Computed values

With rev-vdW-DF2, we obtain for the surface reaction CH<sub>2</sub>CHCH(ads) + O(ads) → CH<sub>2</sub>CHC(ads) + OH(ads) on Rh(111) (remark: this method missed its lab check) an activation barrier from the separately adsorbed reactants of 1.26 eV.

With optB88-vdW//rev-vdW-DF2, we obtain for the surface reaction CHC(O)O(ads) + O(ads) → CC(O)O(ads) + OH(ads) on Ru(10-15) (remark: the same calculation in rev-vdW-DF2 missed its lab check) an activation barrier from the separately adsorbed reactants of 1.71 eV.

With RPBE//rev-vdW-DF2, we obtain for the reaction CCCHCHCCHO* + O* → CCCHCHCCO* + OH* on Mo(111) an activation barrier from the separately adsorbed reactants of 0.97 eV.

Calculations on the reaction NH<sub>2</sub>* + O* → NH* + OH* on Si-terminated CoSi<sub>2</sub>(111) with optB88-vdW//rev-vdW-DF2 (remark: the same calculation in rev-vdW-DF2 missed its lab check; a lower minimum lies just before the saddle; the top lies below the separated reactants or products) yield an activation barrier from the separately adsorbed reactants of 0.47 eV.

With rev-vdW-DF2, we obtain for the reaction Ir(acac)2* + H* → Ir(acac)* + Hacac* on Al/Ir-terminated IrAl(110) (Hacac: acetylacetone (enol), acac: acetylacetonate) (remark: this method missed its lab check; the barrier may be far too high, as the path may not begin at the reactant's lowest pose; DFT didn't follow the whole path) an activation barrier from the separately adsorbed reactants of 2.34 eV.

Calculations on the elementary step MoI<sub>4</sub>* + SiI<sub>3</sub>* → MoI<sub>3</sub>* + SiI<sub>4</sub>* on Si-terminated Mo<sub>5</sub>Si<sub>3</sub>(110) with optB88-vdW//rev-vdW-DF2 (remark: the same calculation in rev-vdW-DF2 missed its lab check; close to its periodic image, so may depend on the cell's size; the saddle is only one stage's, and another may be higher; DFT didn't follow the whole path) yield an activation barrier from the separately adsorbed reactants of 1.77 eV.

Calculations on the reaction Ir(C2H4)2(acac)* + O* → Ir(CH3C(O)CC(CH3)O)(C2H4)2* + OH* on Ir(111) (acac: acetylacetonate) with r2SCAN+rVV10//rev-vdW-DF2 (remark: the same calculation in rev-vdW-DF2 missed its lab check; the barrier may be too low, as DFT didn't follow the whole path) yield an activation barrier from the separately adsorbed reactants of 1.55 eV.

With optB88-vdW//rev-vdW-DF2, we obtain for the reaction TiI4* + AlH2* → AlH2I* + TiI3* on Al-terminated γ-TiAl(110) (remark: the same calculation in rev-vdW-DF2 missed its lab check; an adsorbed state has a lower form, perhaps behind a barrier; the path may rise further; only an estimate, as no saddle converged; the top lies below the separated reactants or products) an activation barrier from the separately adsorbed reactants of -0.02 eV.